Computed values

At the DFT-r2SCAN level, an O atom (bonded to 2 Ga and 1 Zn at 1.81 to 1.93 Å) in low-density amorphous structure of InGaZnO4 at 4.75 grams per cubic centimetre (defect-free, quenched sample 4) (remark: such values missed their lab check; a learned potential made the glass) shows an electric quadrupole coupling constant C_Q of the O-17 nucleus of 4.33 MHz and an electric field gradient asymmetry parameter of 0.78.